DFT results

- freestanding (001)-oriented ZrO2 thin film 6 cation layers thick, cut from the ferroelectric orthorhombic Pca2_1 phase, P along c, 1×2 supercell, 2 × (OH⁻ on the P+ face, H⁺ on the P− face), 1 Ce_Zr per 53 Å² cell, dopants in the central layers: PBEsol on r²SCAN+rVV10 geometries (remark: not checked against measurements) solution energy (taking up fluorite CeO2 and giving off monoclinic ZrO2) 0.316 eV per Ce